| crystal | symmetry | method | E_f [eV/atom] |
|---|---|---|---|
| SnInAgTe3Se | P1 | r²SCAN | -0.34 |
| Ti2ZrN3 | P4/mmm | r²SCAN | -1.88 |